formula  space group  system  theory  result
rhombohedral MgNi2In4  R-3m, #166  (11-20)-oriented surface, 10.7 Å film  r2SCAN meta-GGA  mean distance to the nearest neighbour 2.603 Å; distance between the film's outermost nuclei 8.743 Å; shortest distance between two atoms 2.533 Å
tetragonal Sr3Ca4Zn  P4/mmm, #123  neutral antisite Ca on the Sr sublattice (Ca_Sr) (site 1 of 2), 32-atom cell, from the pure elements  r2SCAN+D3(BJ)-ATM  formation energy -0.05 eV
La4N2O3  C2/m  -  MACE-MPA-0+D3(BJ) (machine-learned potential)  volume 18.8 Å³/atom
orthorhombic Rb2Cu2TiTe4  C222, #21  Zn substituting for Cu (Zn_Cu) (site 2 of 2), 1 in 8  PBE0  theoretical gap between filled and empty levels 0.921 eV; net spin moment of the cell 1 μB; largest spin moment on one atom 0.580 μB